First-principles data

DFT-PBEsol run on Cd3HgMgTe5 (Cm, No. 8) finished: directionally averaged hole effective mass (harmonic mean) = 0.152 m0, Hill shear modulus = 13.49 GPa, VRH Young's modulus = 36.42 GPa, polycrystalline Poisson's ratio ν (Hill average) = 0.350, longitudinal sound velocity vl (polycrystalline) = 3.163 km s⁻¹
DFT (LDA) run on KNa7O4 (Imm2, No. 44) (remark: doubtful) finished: directionally averaged hole effective mass (harmonic mean) = 4.342 m0
DFT-PBEsol run on O7Sb4 (P-1, No. 2) finished: directionally averaged hole effective mass (harmonic mean) = 1.574 m0, median photon energy hν for optical transitions = 6.001 eV
vdW-DF2 run on PbSr3Te4 (P4/mmm, No. 123) finished: directionally averaged hole effective mass (harmonic mean) = 0.227 m0
r²SCAN+D3(BJ) run on At2Br (C2, No. 5), 2D sheet, N = 2 layers finished: directionally averaged hole effective mass (harmonic mean) = 1.075 m0
DFT-r2SCAN run on Cu2HfS3 (P21/m, No. 11) finished: directionally averaged hole effective mass (harmonic mean) = 0.576 m0, median photon energy hν for optical transitions = 4.204 eV
DFT-r2SCAN run on Pb2SeSn2Te3 (R-3m, No. 166) (remark: doubtful) finished: directionally averaged hole effective mass (harmonic mean) = 0.076 m0
DFT-PBEsol run on AlBHgO6Sn (R3, No. 146) (remark: doubtful) finished: directionally averaged hole effective mass (harmonic mean) = 1.824 m0
mBEEF run on N2WZn (P63/mmc, No. 194) finished: directionally averaged hole effective mass (harmonic mean) = 0.617 m0
r²SCAN+D4 run on AlGa2P3Si3 (Cm, No. 8) finished: directionally averaged hole effective mass (harmonic mean) = 0.298 m0, formation energy referenced to the R3m phases of AlSiP and GaSiP = 1.628 meV per atom
DFT-r2SCAN run on Cd3Pb4Se4Te3 (Cm, No. 8) finished: directionally averaged hole effective mass (harmonic mean) = 0.245 m0
DFT-r2SCAN run on Cl6KRb2Rh (P-3m1, No. 164) (remark: doubtful) finished: directionally averaged hole effective mass (harmonic mean) = 5.087 m0
TASK run on AlLaNb2O8 (P2, No. 3) (remark: doubtful) finished: directionally averaged hole effective mass (harmonic mean) = 2.642 m0
r²SCAN+D3(BJ) run on CdO3SnZn (P21/m, No. 11) (remark: doubtful) finished: directionally averaged hole effective mass (harmonic mean) = 0.931 m0
r²SCAN+D3(BJ) run on Al4Ga4S4Se3Te (P3m1, No. 156) finished: directionally averaged hole effective mass (harmonic mean) = 0.514 m0, formation energy referenced to the P3m1 phases of GaAlTeS and GaAlSeS = 1.339 meV per atom
DFT-PBEsol run on AsPRh (P21/c, No. 14) finished: directionally averaged hole effective mass (harmonic mean) = 0.239 m0, median photon energy hν for optical transitions = 2.881 eV
DFT-HSE06 run on Ba2CaSnTe4 (P2/m, No. 10) finished: directionally averaged hole effective mass (harmonic mean) = 0.636 m0
DFT-r2SCAN run on O4TiZr (P2/c, No. 13) finished: directionally averaged hole effective mass (harmonic mean) = 1.502 m0
TASK run on In2TeSe (P-3m1) finished: directionally averaged hole effective mass (harmonic mean) = 0.311 m0
DFT-PBEsol run on BeGeNa2Se4 (I-4, No. 82) finished: directionally averaged hole effective mass (harmonic mean) = 0.468 m0, elastic constant C11 = 71.75 GPa, elastic constant C12 = 26.10 GPa, elastic constant C13 = 27.19 GPa, elastic constant C33 = 28.72 GPa, elastic constant C44 = 18.67 GPa
DFT-r2SCAN run on P2Pb3Se6 (P-3, No. 147) finished: directionally averaged hole effective mass (harmonic mean) = 0.322 m0, Hill shear modulus = 12.30 GPa, VRH Young's modulus = 33.24 GPa, elastic constant C11 = 52.56 GPa, elastic constant C12 = 32.58 GPa, elastic constant C13 = 26.61 GPa
DFT-PBEsol run on BeHg2Te5Zn2 (P1, No. 1) finished: directionally averaged hole effective mass (harmonic mean) = 0.168 m0, formation energy referenced to the I-4 phases of BeZn4Te5 and BeHg4Te5 = 4.251 meV per atom
AM05 run on In2O6SiSn (P31m, No. 157) finished: directionally averaged hole effective mass (harmonic mean) = 0.992 m0
BEEF-vdW run on SSeSr6Te4 (C2/m, No. 12) finished: directionally averaged hole effective mass (harmonic mean) = 0.412 m0